Ba2TmCu3O6 (P4/mmm): theory against experiment

### Lattice constant a
| source | value | notes |
|---|---|---|
| DFT (PBEsol) | 3.809 Å | calculated |
| expt. | 3.849 Å | tetragonal, oxygen-deficient |

### Lattice constant c
| source | value | notes |
|---|---|---|
| DFT (PBEsol) | 11.83 Å | calculated |
| expt. | 11.788 Å | tetragonal, oxygen-deficient |